* Mo6MnFeAl4C4 (space group Cm), +2.4% uniaxial strain along [010], other dimensions held: HSE calculated VBM–CBM gap 0.00 eV
* trigonal ordered Cd₀.₃₇₅Zn₀.₆₂₅S₀.₇₅Te₀.₂₅ (space group #156), (0001) in-plane biaxial strain of -1.6%: HSE calculated VBM–CBM gap 1.06 eV
* 2H-copper aluminum oxide, shear strain of +2.25% between the [11̄00] and [0001] directions: HSE calculated VBM–CBM gap 3.48 eV
* orthorhombic Tl₄F₃Br (space group #47): GGA-PBEsol calculated VBM–CBM gap 1.27 eV
* hexagonal xenon (space group #194): DFT-LDA calculated VBM–CBM gap 5.80 eV [experimental value: Xe (fcc, Fm-3m): band gap = 9.3 eV]
* Y2Cu2S (space group P-6m2): OFR2 calculated VBM–CBM gap 0.00 eV
* SrTa4O11 (space group P6322), at 16 GPa: r²SCAN calculated VBM–CBM gap 4.28 eV
* Ag3Sn5 (space group Pmmm): vdW-DF3-opt2 calculated VBM–CBM gap 0.00 eV
* hexagonal LaFBr₂ (space group #194), keeping the LaFI₂ lattice: HSE06+D3 calculated VBM–CBM gap 5.39 eV
* Cs2RbAsF6 (space group Fm-3m): evGW@r2SCAN calculated VBM–CBM gap 7.33 eV
* hexagonal BaRh₃Zn₂ (space group #191), (0001) in-plane biaxial strain of -1.2%: OFR2 calculated VBM–CBM gap 0.00 eV
* Pb2Al2O5 (space group Immm): evGW0@PBEsol calculated VBM–CBM gap 3.61 eV
* tetragonal LaPt₂Pb₂ (space group #129): optB88-vdW calculated VBM–CBM gap 0.00 eV
* tetragonal Nb₂MnFeIr₂Al₂ (space group #115), (001) in-plane biaxial strain of +1.5%: HSE calculated VBM–CBM gap 0.00 eV
* tetragonal CaPtSb₂ (space group #129), keeping the CaNiSb₂ lattice: HSE calculated VBM–CBM gap 0.00 eV
* monoclinic ZrTi₂Nb₆ (space group #12): HSE calculated VBM–CBM gap 0.00 eV
* orthorhombic SeOCl₂ (space group #29): rev-vdW-DF2 calculated VBM–CBM gap 2.76 eV
* orthorhombic Sr₂C₃ (space group #58): HSE calculated VBM–CBM gap 2.04 eV
* orthorhombic TiNbCo₅Pt (space group #25): HSE calculated VBM–CBM gap 0.00 eV
* CaCu2Al (space group P63/mmc): HSE calculated VBM–CBM gap 0.00 eV
* langasite-type Ca₃Al₃Si₂TaO₁₄: GW (G₀W₀@HSE06) calculated VBM–CBM gap 7.78 eV
* orthorhombic Cs₂Na₂HfSe₄ (space group #21): DD-PBE0 calculated VBM–CBM gap 4.26 eV
* W4Se5Te3 (space group Cm), +1.2% uniaxial strain along [010]: SCAN calculated VBM–CBM gap 1.02 eV
* trigonal BaLaO₆I (space group #149): HSE calculated VBM–CBM gap 3.78 eV